4H-silicon carbide / MACE-MPA-0 (machine-learned potential) / total-energy difference E − E_R3m: 1.06 meV per atom